Within LAK on r²SCAN geometries, an O atom (bonded to 3 In and 1 Zn at 1.97 to 2.29 Å) in amorphous oxide of In and Zn in the atomic ratio 5:1 (pristine, quenched model 5) (remark: such values missed their lab check; a learned potential made the glass) is found to have a ¹⁷O QCC (C_Q) of -0.73 MHz.
Within r²SCAN with semicore states, an O atom (bonded to 1 In and 2 Ga at 1.84 to 2.19 Å) in amorphous In-Ga oxide (In:Ga = 1:5) (defect-free, quenched sample 5) (remark: such values missed their lab check; a learned potential made the glass; the sign means little, as η is near 1) is found to have a ¹⁷O QCC (C_Q) of -5.67 MHz.
An S atom (bonded to 2 O, and to Ti of the surface) of intact adsorbed SO2 on clean TiN(100) (coverage 0.86 × 10¹⁴ cm⁻²) was studied in RPBE ΔSCF on r²SCAN+rVV10 geometries (remark: its lab check passed, but had no case like this), where its S 2p3/2 core-level binding energy relative to EF (calibrated against one experimental peak) equals 164.47 eV.
An O atom (bonded to 3 Ga; 3.70 Å from the defect) at interstitial H (charge +1; as a hydroxyl; nearest metals Ga at 2.4 Å, Ga at 2.4 Å, Ga at 2.6 Å, Zn at 2.7 Å and Zn at 3.1 Å) in amorphous oxide of Ga and Zn in the atomic ratio 5:1 was studied in DFT-r2SCAN (remark: not checked against measurements; a learned potential made the glass; without the cell's charged background, about 0.2 eV higher per unit of positive charge; with the core hole its sign may differ), where its initial-state contribution to the O 1s binding energy shift from the average over O atoms in the defect-free film equals -0.33 eV and its initial-state contribution to the O 1s binding energy shift, referenced to the same atom with no defect present equals 0.02 eV.
Within rev-vdW-DF2, a bilayer of SnSSe (Se-Sn-S from the bottom) on ZrSe2 in AbC CaB stacking (site order bottom to top, uppercase = anion, coherently strained layers) (remark: not checked against measurements) is found to have an electrostatic potential of the top vacuum region relative to the bottom one of -199.4 mV.
the adjacent Nb_Mo–P_S complex in free-standing monolayer 2H-MoS2 was studied in r²SCAN+rVV10 (remark: not checked against measurements), where its formation energy when neutral (from bcc Nb, black P, bcc Mo and α-S) equals 1.72 eV.
the H_Al point defect in the uppermost plane of the Al-terminated (110) facet of γ-TiAl (indices of the four-atom cell, H sits at the side of the vacancy, whose formation is included) was studied in rev-vdW-DF2 (remark: this method missed its lab check on pure metals), where its E_f(H_Al) with μ_H = ½ E(H2, g) and μ_Al from bulk Al equals 0.69 eV and its energy change on moving the impurity to this site from an equivalent site 5.5 Å below the surface equals -1.30 eV.
near-interfacial O_i defect in an a-HfO2/a-SiO2 stack (5.0 Å past interface 1 into the amorphous SiO2, for q = 0 bound to 1 O + 1 Si, for q = -2 bound to 2 Si) was studied in DFT-HSE06 (remark: one site in one model), where its net spin magnetic moment in charge state -1 equals 1 μB, its distance from the O atom to its nearest bonded neighbor, Si, in the -1 charge state equals 1.644 Å, its IAO charge of the O atom, charge state -1 equals -0.56 e and its largest local magnetic moment by Hirshfeld analysis, on O, charge state -1 equals 0.80 μB.
the gas-phase reaction of Co(acac)2 with CH3OH giving Co(CH3O)(acac) and acetylacetone (enol form) (Hacac: acetylacetone (enol), acac: acetylacetonate) was studied in PBE0-D3(BJ)//ωB97X-D3(BJ) (remark: the same calculation in ωB97M-V missed its lab check on transition metals' reaction enthalpies), where its ΔHr(T = 298 K) equals 116.9 kJ/mol.
C at the Σ5 (001) twist grain boundary in fcc Ir (interstitial, 2.71 solute atoms per nm²) was studied in PBEsol + Landauer transport (remark: the same calculation in r2SCAN missed its lab check on pure metals' clean boundaries; may not be converged), where its ΔRA relative to the clean boundary equals -0.024 fΩ m², its resistance-area product equals 0.577 fΩ m², its R̄ equals 54.1 % and its Landauer conductance per unit cross-sectional area equals 0.9369 ×10¹⁵ S/m².
the homogeneous gas-phase protolytic reaction between BCl2NH2 and NH3 producing BCl(NH2)2 and HCl was studied in PW6B95-D3(BJ)//ωB97X-D3(BJ), where its ΔHr(T = 298 K) equals -15.4 kJ/mol.
Within optB86b-vdW on r²SCAN geometries, Y on Si's site in Ti5Si3 (P63/mcm) (rich limits set by the pure elements or spontaneous vacancies, ignoring other compounds) (remark: not checked against measurements) is found to have a solution energy of Y under Ti-rich conditions, relative to bulk Y of 2.99 eV and a solution energy of Y under Si-rich conditions, relative to bulk Y of 5.06 eV.